Calculated properties

| Crystal | Symmetry | Method | Image contrast of the mask's dense lines [%] | Reticle-induced offset in best focus between two pitches [nm] |
|---|---|---|---|---|
| terbium manganese silicide (TbMnSi) | Pnma | Meep, on r2SCAN | 94.5 | 7.1 |
| Y-Sc-Rh compound Y$_{2}$Sc$_{3}$Rh$_{2}$ | C2/m | Meep, on r2SCAN | 94.0 | 11.0 |
| Ca-Au compound Ca$_{4}$Au | C2/m | Meep, on r2SCAN | 94.8 | 14.4 |
| D023 Al$_{3}$Hf | - | Meep, on r2SCAN | 91.1 | 13.0 |
| Mg-Pt-Ga compound Mg$_{2}$PtGa | P6$_{3}$/mmc | Meep, on r2SCAN | 95.0 | 11.2 |
| cuprostibite (Cu$_{2}$Sb) | - | Meep, on r2SCAN+rVV10 | 93.6 | 10.8 |
| marcasite-type RuN$_{2}$ | - | Meep, on r2SCAN | 93.5 | 12.2 |
| Ba-Pd-Cu-Al compound BaPdCuAl$_{5}$ | P4mm | Meep, on r2SCAN | 93.7 | 14.9 |
| Ti3MnCo4 | Im-3m | Meep, on r2SCAN | 92.3 | 15.9 |
| Ba-Ir compound Ba$_{3}$Ir | P6$_{3}$/mcm | Meep, on r2SCAN | 96.2 | 16.3 |
| Y-Cu-Sn compound Y$_{12}$Cu$_{5}$Sn | Immm | Meep, on r2SCAN | 94.6 | 12.3 |
| Nd3In4Ge | I4/mcm | Meep, on r2SCAN | 92.3 | 14.7 |
| barium nickel oxide (Ba$_{3}$Ni$_{2}$O$_{6}$) | I4/mmm | Meep, on r2SCAN | 99.9 | 16.3 |
| MnRh4In3 | P4/mmm | Meep, on r2SCAN | 98.8 | 6.0 |
| Co-In-Sn compound Co$_{3}$InSn$_{2}$ | P6/mmm | Meep, on r2SCAN+rVV10 | 92.0 | 9.8 |
| bismuth palladium selenide (BiPdSe) | P2$_{1}$3 | Meep, on r2SCAN | 96.5 | 7.1 |
| ruthenium tantalum oxide (RuTaO$_{4}$) | I4$_{1}$md | Meep, on r2SCAN | 99.8 | 9.5 |
| thorium lead carbide (Th$_{2}$PbC) | R-3m | Meep, on r2SCAN | 95.1 | 9.6 |
| W-Mo compound WMo | Fd-3m | Meep, on r2SCAN | 90.1 | 12.5 |
| Y2NiGe | P21/m | Meep, on r2SCAN | 94.1 | 8.5 |
| Ca-Au-Bi compound CaAuBi | P6$_{3}$mc | Meep, on r2SCAN | 94.2 | 8.8 |
| technetium silicide (Tc$_{5}$Si) | C2/m | Meep, on r2SCAN | 91.1 | 12.6 |
| vanadium chromium silicide (V$_{12}$CrSi$_{3}$) | Pmmm | Meep, on r2SCAN | 92.9 | 10.1 |
| Ca-Pd-Bi compound CaPdBi$_{2}$ | P4/nmm | Meep, on r2SCAN | 95.8 | 7.8 |
| Sc5ZrCo4 | P4/mmm | Meep, on r2SCAN | 92.8 | 13.4 |
| ferrite (Fe) | - | Meep, on r2SCAN | 94.4 | 16.3 |
| cadmium telluride (CdTe) | - | Meep, on r2SCAN with the gap of HSE06 | 96.6 | 5.5 |
| La3Mg7In4 | Immm | Meep, on r2SCAN+rVV10 | 93.9 | 18.9 |
| MgRuSn4 | I4/mcm | Meep, on r2SCAN | 91.4 | 15.1 |
| Ti-W-Ga compound Ti$_{2}$WGa | Fm-3m | Meep, on r2SCAN | 93.0 | 9.9 |
| Nb-W-Mo compound NbW$_{2}$Mo$_{8}$ | C2/m | Meep, on r2SCAN | 89.9 | 13.4 |
| Cr2Ru | I4/mmm | Meep, on r2SCAN | 91.4 | 13.9 |